Computed values

Q: What does DFT-PBEsol give for IrAlO4 [I41md]?
A: The electronic density of states near the Fermi level (within about 0.4 eV) is 0.337 states/eV per atom.

Task: estimate the DFT-r2SCAN result for NiGa2P3 [Cm].
Answer: electronic density of states near the Fermi level (within about 0.4 eV) 0.488 states/eV per atom

Task: estimate the DFT-HSE06 result for Ti3VC2P2 [P-6m2] (P-6m2 site ordering, fraction of unlike pairs = 15%).
Answer: electronic density of states near the Fermi level (within about 0.4 eV) 0.321 states/eV per atom

Q: What does rev-vdW-DF2 give for NbMoSe4 [R3m]?
A: The electronic density of states near the Fermi level (within about 0.4 eV) is 0.407 states/eV per atom.

Q: What does DFT-r2SCAN give for Ba3Sc2Cr2As2O5 [I4/mmm] (-2% biaxial strain in the (100) plane)?
A: The electronic density of states near the Fermi level (within about 0.4 eV) is 0.263 states/eV per atom, the largest single-site spin moment (m_max) is 3.418 μB, the strain energy per atom is 5.425 meV per atom and the average of the two in-plane principal stresses (tension taken as positive) is -2.470 GPa.

Task: estimate the DFT-PBEsol result for Sr2TiPtO6 [P4/mcc].
Answer: electronic density of states near the Fermi level (within about 0.4 eV) 0.313 states/eV per atom and energy per atom referenced to the I4/m atomic arrangement 37.35 meV per atom

Q: What does DFT-PBEsol give for Ta10Nb3 [P-1] (external pressure of 12 GPa)?
A: The electronic density of states near the Fermi level (within about 0.4 eV) is 1.252 states/eV per atom.

Task: estimate the r²SCAN-L result for alpha-zirconium monosilicide.
Answer: electronic density of states near the Fermi level (within about 0.4 eV) 0.300 states/eV per atom

Task: estimate the DFT-PBEsol result for NbNi2 [P63/mmc] (-2% isotropic strain within the (0001) plane).
Answer: electronic density of states near the Fermi level (within about 0.4 eV) 1.306 states/eV per atom, strain energy per atom 14.86 meV per atom and average of the two in-plane principal stresses (tension taken as positive) -9.493 GPa

Task: estimate the LAK result for ordered PbGe0.25Si1.75 [P3m1] (external pressure of 2 GPa) (remark: doubtful: the cell's symmetry or starting geometry may have kept it from a lower structure).
Answer: electronic density of states near the Fermi level (within about 0.4 eV) 0.389 states/eV per atom

Task: estimate the mTASK result for ordered In1.5Ga2.5C3 [Pm].
Answer: electronic density of states near the Fermi level (within about 0.4 eV) 0.044 states/eV per atom

Task: estimate the AM05 result for Mg3Cu2Zn2P4 [P-3m1] (-2.4% uniaxial strain along [11-20], other dimensions held).
Answer: electronic density of states near the Fermi level (within about 0.4 eV) 0.070 states/eV per atom

Q: What does LAK give for Ge8SiC7 [P3m1] (external pressure of 1.5 GPa)?
A: The electronic density of states near the Fermi level (within about 0.4 eV) is 0.221 states/eV per atom.

Task: estimate the DFT-HSE06 result for Ta5CoRu5Pt [Imm2] (+6.75% [010]/[001] shear strain).
Answer: electronic density of states near the Fermi level (within about 0.4 eV) 0.479 states/eV per atom

Task: estimate the SOGGA result for Zr3PdNi3As4 [Pm].
Answer: electronic density of states near the Fermi level (within about 0.4 eV) 0.389 states/eV per atom

Q: What does MS-PBEl give for C4N5Te3 [P-1] (external pressure of 4.5 GPa)?
A: The electronic density of states near the Fermi level (within about 0.4 eV) is 0.179 states/eV per atom.